At the r2SCAN level, Sc3Fe7B2 in P63/mmc shows an atomic volume of 12.7 Å^3/atom.